{"compound": "short-circuited W(110)/Pca2_1-Hf0.5Zr0.5O2(001)/W(110) heterostructure", "system": "8 cation planes thick, ordered alloy, bcc W strained to fit the film, abrupt single-domain model, polarization counted from cubic fluorite, with Sc in place of all the outermost cations and 1/2 O removed for each outermost cation at its top interface, polarized away from the top interface, planes counted from the interface that the polarization points away from", "method": "r2SCAN+rVV10", "remark": "not checked against measurements", "out-of-plane polar offset Δz(cation–anion) at cation plane 2 [Å]": 0.30, "out-of-plane polar offset Δz(cation–anion) at cation plane 3 [Å]": 0.27, "out-of-plane polar offset Δz(cation–anion) at cation plane 4 [Å]": 0.28, "out-of-plane polar offset Δz(cation–anion) at cation plane 5 [Å]": 0.28, "out-of-plane polar offset Δz(cation–anion) at cation plane 6 [Å]": 0.28, "out-of-plane polar offset Δz(cation–anion) at cation plane 7 [Å]": 0.28}
{"compound": "short-circuited Mo(110)/Pca2_1-ZrO2(001)/Mo(110) heterostructure", "system": "8 cation planes thick, bcc Mo strained to fit the film, abrupt single-domain model, polarization counted from cubic fluorite, polarized from bottom to top, with one O moved from the film's outermost layer into the electrode at the top interface, one per 80 Å², neutral cell, planes counted from the interface that the polarization points away from", "method": "r2SCAN+rVV10", "remark": "not checked against measurements", "out-of-plane polar offset Δz(cation–anion) at cation plane 2 [Å]": 0.28, "out-of-plane polar offset Δz(cation–anion) at cation plane 3 [Å]": 0.29, "out-of-plane polar offset Δz(cation–anion) at cation plane 4 [Å]": 0.29, "out-of-plane polar offset Δz(cation–anion) at cation plane 5 [Å]": 0.30, "out-of-plane polar offset Δz(cation–anion) at cation plane 6 [Å]": 0.30, "out-of-plane polar offset Δz(cation–anion) at cation plane 7 [Å]": 0.30}
{"compound": "(001)-oriented polar orthorhombic Hf0.5Zr0.5O2 (space group Pca2_1) between short-circuited titanium-terminated TiN(111) electrodes", "system": "8 cation planes thick, ordered alloy, rock-salt TiN strained to fit the film, abrupt single-domain model, polarization counted from cubic fluorite, with 1/2 O removed and 1/2 F added for each outermost cation at its top interface, polarized away from the top interface, planes counted from the interface that the polarization points away from", "method": "r2SCAN+rVV10", "remark": "not checked against measurements; the film became distorted at an interface", "out-of-plane polar offset Δz(cation–anion) at cation plane 2 [Å]": 0.25, "out-of-plane polar offset Δz(cation–anion) at cation plane 3 [Å]": 0.26, "out-of-plane polar offset Δz(cation–anion) at cation plane 4 [Å]": 0.26, "out-of-plane polar offset Δz(cation–anion) at cation plane 5 [Å]": 0.26, "out-of-plane polar offset Δz(cation–anion) at cation plane 6 [Å]": 0.26, "out-of-plane polar offset Δz(cation–anion) at cation plane 7 [Å]": 0.18}
{"compound": "short-circuited Cr(110)/Pca2_1-ZrO2(001)/Cr(110) heterostructure", "system": "8 cation planes thick, bcc Cr strained to fit the film, abrupt single-domain model, polarization counted from cubic fluorite, planes counted from the interface that the polarization points away from", "method": "r2SCAN+rVV10", "remark": "not checked against measurements", "out-of-plane polar offset Δz(cation–anion) at cation plane 2 [Å]": 0.26, "out-of-plane polar offset Δz(cation–anion) at cation plane 3 [Å]": 0.27, "out-of-plane polar offset Δz(cation–anion) at cation plane 4 [Å]": 0.28, "out-of-plane polar offset Δz(cation–anion) at cation plane 5 [Å]": 0.28, "out-of-plane polar offset Δz(cation–anion) at cation plane 6 [Å]": 0.28, "out-of-plane polar offset Δz(cation–anion) at cation plane 7 [Å]": 0.28}